Calculated properties

Cs2IrOCl5 [Cmcm, No. 63], (0 0 1)-oriented surface, 8.6 Å film
functional: DFT-HSE06
calculated energy band gap: 2.7 eV

CsMo3Te3 [P63/m]
functional: HSE12s+SOC
calculated energy band gap: 0.0 eV